Simulation summary

1. TiCp adsorbed on Si-terminated C54-TiSi2(111): rev-vdW-DF2 (remark: this method missed its lab check) formation energy with Ti(s), CH4(g) and H2(g) as reference states 3.11 eV
2. adsorbed CHNH2 on Ru(10-15): rev-vdW-DF2 (remark: this method missed its lab check) formation energy relative to CH4(g), NH3(g) and H2(g) 0.32 eV
3. interstitial N2 molecule in a-InGaZnO of composition In:Ga:Zn = 4:1:1, vs. gas-phase N2, Fermi level set to the CB edge, site by a void, relaxed structure for q = 0: N2 molecule, r(N–In) = 2.41 Å at one end, no N–metal bond at the other: r2SCAN meta-GGA (remark: a learned potential made the glass; not checked against measurements; without dispersion; one site in one model) defect formation energy E^f[X^q] for q = 0 0.75 eV
4. adsorbed CFO on W(110): r²SCAN+rVV10//rev-vdW-DF2 (remark: the same calculation in rev-vdW-DF2 missed its lab check) formation energy relative to H2O(g), CH4(g), HF(g) and H2(g) 0.74 eV
5. chlorine substituting for oxygen in amorphous InGaZnO4, EF = EC, μ = ½E(Cl2) and ½E(O2), site with original d(O–Ga) = 1.86 Å, d(O–Zn) = 1.97 Å, d(O–In) = 2.21 Å: HISS (remark: a learned potential made the glass; not checked against measurements; one site in one model) defect formation energy E^f[X^q] for q = +1 2.58 eV
6. adsorbed CH3CH2CH2CH2 on Mo(110): optB88-vdW//rev-vdW-DF2 (remark: the same calculation in rev-vdW-DF2 missed its lab check) formation energy referenced to gas-phase CH4 and H2 1.49 eV
7. molecular N2 at an interstitial site in a-In-Ga-O (In:Ga atomic ratio 1:1), at the edge of a void, where it stays intact as N2 at net charge 0, neither N attached to a metal, electron chemical potential at the CBM, N2 gas reservoir: HSE06 hybrid DFT (remark: a learned potential made the glass; not checked against measurements; without dispersion; one site in one model) defect formation energy E^f[X^q] for q = 0 2.14 eV
8. CHC(C)O adsorbed on Cu(111): r²SCAN+rVV10//rev-vdW-DF2 (remark: the same calculation in rev-vdW-DF2 missed its lab check) formation energy relative to CH4(g), H2O(g) and H2(g) 7.31 eV
9. nitrogen substituting for oxygen in amorphous indium gallium zinc oxide (In:Ga:Zn = 1:2:1), O site, originally CN = 3 with r(O–Ga) = 1.88, 1.93, 1.98 Å, EC − EF = 0, w.r.t. ½N2 and ½O2: HISS (remark: a learned potential made the glass; not checked against measurements, and a related check on crystals missed; one site in one model) defect formation energy E^f[X^q] for q = +1 6.11 eV
10. adsorbed CHCHCHCO on Rh(111): optB88-vdW//rev-vdW-DF2 (remark: the same calculation in rev-vdW-DF2 missed its lab check) formation energy relative to CH4(g), H2O(g) and H2(g) 4.08 eV
11. P2 adsorbed on Al/Rh-terminated RhAl(110): optB88-vdW//rev-vdW-DF2 (remark: the same calculation in rev-vdW-DF2 missed its lab check; an adsorbate's atoms are at most weakly bonded to each other) formation energy referenced to gas-phase PH3 and H2 -1.92 eV
12. interstitial H near the interface of amorphous HfO2 on amorphous InGa3Zn2O8, 0.9 Å into the amorphous InGa3Zn2O8 from interface 1, bonded to 1 O at charge +1, bonded to 1 O at charge -1, Fermi level at the VBM of amorphous InGa3Zn2O8, against H2 molecules: HSE06 hybrid DFT (remark: one site in one model; includes a wider rearrangement of the stack; the H stays a proton, with its electrons on the stack's own atoms; not checked against measurements) E^f (q = 0) 1.50 eV, E^f (q = -1) 4.29 eV